Na3HF2 (Immm), -0.8% uniaxial strain along [001]
functional: HLE16
direction-averaged optical dielectric constant: 1.833
mean long-wavelength refractive index: 1.354

ordered Al1.5Ga0.5S3 (P1, no. 1)
functional: r2SCAN+D3(BJ)-ATM
direction-averaged optical dielectric constant: 4.727
mean long-wavelength refractive index: 2.174